We ran HSE06 (partly with r²SCAN force constants) + T-matrix and Boltzmann transport on a Fe interstitial (Fe_{i}) in magnesium monoxide (MgO) (Fm-3m) (1 × 10^20 defects per cm^3, each with charge +3 and 5 unpaired electrons, no phonon scattering by free carriers) (remark: the same calculation in r2SCAN missed its lab check on dopants that give free carriers; the defect's scattering is probably a little low; leaves out scattering by the defect's spin or reorientation) and found that its phonon thermal conductivity at 300 K including only the defect's force-constant perturbation and not its mass is 30.6 W/m-K. When the aqueous conversion of [Ce(C10H13N2O8)(H2O)2] (distorted dodecahedral, doublet, ligand bound by 2 amine N and 4 carboxyl O, protonated at carboxyl O) to [Ce(C10H13N2O8)] (octahedral, doublet, ligand bound by 2 amine N and 4 carboxyl O, protonated at carboxyl O) (balanced by liquid water; ligand, in any protonation state: ethylenediaminetetraacetate) is calculated with ωB97M-V/SMD//B3LYP-D4 with no outer waters (remark: not checked against measurements), the standard ΔG at 25 °C is 17.1 kJ/mol. When the gas-phase formation of Ga(SiCl3)F2 and HF from GaF3 and SiHCl3 by silylation is calculated with ωB97X-D3(BJ), the activation entropy at 298 K and 1 bar relative to the separated reactants on the singlet surface is -149.4 J/(mol K) and the ΔZPVE from the separated reactants to the singlet TS is -6.1 kJ/mol. When a freestanding ZrO2 membrane with (100) faces and 6 cation layers, derived from the polar oIII polymorph (Pca2_1) (polar axis: c, adsorbed HF: 1 per face, cell area: 26 Å²) is calculated with HSE06 on r²SCAN+rVV10 geometries (remark: not checked against measurements; the bare film is only metastable; sensitive to the arrangement of H), the ionisation potential shift relative to the clean slab (measured from the bulk valence band maximum, averaged over the two faces) is 0.24 eV. We ran PBEsol on HSE06 geometries on S on N's site next to Ti on Al's site in wurtzite AlN (P63mc) (charge +1, spin 1/2, about Cs symmetry, nucleus: S with 3 Al at 2.21 Å and 1 Ti at 2.36 Å, part of the defect, 2.36 Å from the atom with the most spin) (remark: the isotropic part lacks core polarization) and found that its isotropic hyperfine parameter a for ³³S is -7.99 MHz and its uniaxial hyperfine constant (A∥ − a)/2 of sulfur-33 is -0.62 MHz. When a surface O atom (bonded to H and Ga, and to Ga of the adsorbate; 0.3 Å below the adsorbate-free surface's top heavy atom) beside the adsorbed product of the step O-GaMe2* + H2O → O-GaMe(OH)* + CH4 (earlier: GaMe3 binds at O-H and loses Me as CH4) on hydroxylated β-Ga2O3(010), with 5.8 terminal OH and 5.8 bridging OH per nm² (coverage 0.73 per nm²) is calculated with r²SCAN on r²SCAN+rVV10 geometries (remark: the product may have lower forms), the ground-state q_Bader(O) is -1.28 e and the O Bader charge (core-hole state, incl. hole charge) is -0.82 e. When the band of the antisymmetric Ti-N stretch of N bonded to two C, Ir and Ti (mixed with the skeletal bend at N bonded to two C, Ir and Ti; one mode per cell) at the reacting site after the step Ti(NMe2)4 → Ti(NMe2)3* + NMe2* on bare Ir(111) surface (cell area 1.0 nm²) is calculated with rev-vdW-DF2 (remark: the product may have lower forms), the avg. bond length (stretching bonds) is 2.041 Å. When an extra Sb atom in amorphous Si3N4 (mean over cells' lowest sites) is calculated with DD-PBE0 on r²SCAN geometries (remark: not checked against measurements; a learned potential made the glass; the guest binds to a flaw of the glass in some cells; charge or spin leaves the guest in some cells), the (0/-1) charge transition level above the VBM is 2.71 eV. We ran DFT (PBEsol) on molybdenum atoms randomly occupying aluminum lattice sites in copper dialuminide (CuAl2) (I4/mcm) (18% of Al sites, equivalent to 11.9 per 100 total lattice sites) (remark: a cell changed shape, which a film might not allow) and found that its electronic density of states at the Fermi energy, N(E_F) is 0.42 states/(eV atom). We ran DD-r²SCAN on the Mg–Si complex (MgB–SiB) in c-boron nitride (charge-state-specific ground-state geometry) (remark: not checked against measurements) and found that its charge-state +1 relaxation volume, Fermi level pinned to the valence band edge is 16.4 Å^3, its relaxation volume (charge state +1, electron reservoir at the CBM) is 17.0 Å^3, its min. slope of formation energy vs. (001) biaxial tensile strain across orientational variants of the defect, q = +1, E_F = VBM is -672 meV/%, its maximum dE_f/dε over defect orientations for biaxial tensile strain in the (001) plane, q = +1, E_F at the VBM is -630 meV/%, its rate of change of the formation energy with uniaxial-stress tensile strain along [110], q = +1, Fermi energy at the valence band edge, lowest value over orientations is -352 meV/% and its maximum strain derivative of the defect formation energy over orientations, uniaxial tension along [110], charge state +1, Fermi level at the VBM is -284 meV/%. When S on Si's site next to interstitial F in diamond cubic Si (Fd-3m) (net spin 0 μB at charge +1 and 1 μB at charge 0) is calculated with HISS (remark: it has rearranged away from the named sites; this method missed its lab check), the (+1/0) charge transition level above the VBM is 1.38 eV and the (+1/0) charge transition level below the CBM is 0.04 eV. When a Sn-on-Se substitution (SnSe) in rocksalt lead monoselenide is calculated with HSE06 hybrid DFT (remark: a further charge may be stable; this method missed its lab check), the max. stable charge state q is 4 e.